DFT results

1. monoclinic AgZnGaTe3 (Cm), (010) surface plane, 4.3 Å film: HSE12 ionisation energy 5.86 eV
2. orthorhombic In3As2Sb (Cmc2_1), (110) surface plane, 8.6 Å film: mTASK ionisation energy 5.05 eV
3. B5As3Sb2 (C2), (100) surface, 7.8 Å film: TM ionisation energy 5.15 eV
4. monoclinic ordered Ga0.4Al0.6As (Cm), (010) surface plane, 8.0 Å film: r²SCAN+D3(BJ) ionisation energy 5.47 eV
5. rhombohedral LuTlS2 (R-3m), (11-20) surface plane, 7.7 Å film: GAM ionisation energy 4.85 eV
6. ilmenite SnTiO3, 2D sheet, 1 layer: optPBE-vdW ionisation energy 5.55 eV
7. RbCa2Cl5 (Immm), (100) surface, 4.2 Å film: HSE12 ionisation energy 7.84 eV
8. monoclinic MgBeSe2 (Cm), (010) surface plane, 3.8 Å film: PBEsol ionisation energy 6.23 eV
9. Mg2CdZnSe4 (P3m1), (11-20) surface, 4.2 Å film: r²SCAN+D3(BJ)-ATM ionisation energy 6.42 eV
10. SrAgBiSe3 (P21/m), (010) surface, 8.4 Å film: HISS+SOC ionisation energy 5.87 eV
11. tetragonal NaCuC2 (P4/mmm), (110) surface plane, 15.8 Å film: r²SCAN+rVV10 ionisation energy 5.31 eV
12. Li2TlCl3, (010)-oriented slab, about 8 Å thick (on the ordered crystal's own axes), with Rb for the outermost Tl: PBEsol ionisation energy 5.90 eV
13. orthorhombic ZnVO3 (Pnma), (100) surface plane, 5.1 Å film: PBEsol ionisation energy 4.11 eV
14. NiBi2F8, Pb substituting for Bi in a sheet, 1 in 6: SCAN+rVV10 (remark: not the ground state) ionisation energy 8.18 eV
15. orthorhombic Ag2CrGaF8 (Cmmm), (010) surface plane, 11.4 Å film: HSE06 ionisation energy 8.12 eV
16. Sc4BBr3Cl2 (C2/m), (010) surface, 7.2 Å film: HSE06 ionisation energy 2.77 eV
17. ZrSn2S2Se4 (Cm), sheet, 1 layer: HSE06+D3 (remark: doubtful) ionisation energy 6.58 eV
18. orthorhombic Li4CuNCl2 (Immm), (100) surface plane, 9.0 Å film: HSE06 ionisation energy 3.40 eV
19. Mo2S3Te (C2/m), sheet, 2 layers: HSE12s ionisation energy 6.39 eV
20. AgHg2InS4 (Cm), (010) surface, 6.2 Å film: LDA ionisation energy 5.58 eV
21. rhombohedral CsLuTe2 (R-3m), (11-20) surface plane, 8.8 Å film: HSE06 ionisation energy 4.65 eV
22. YCuO3 (Pbcm), (010) surface, 18.2 Å film: PBEsol ionisation energy 5.45 eV
23. Sr2CdTeO6 (C2/m), (010) surface, 11.5 Å film: PBEsol ionisation energy 6.19 eV
24. monoclinic Bi2In2Sb2Te9 (C2/m), 2D sheet, 1 layer: HSE12s ionisation energy 5.40 eV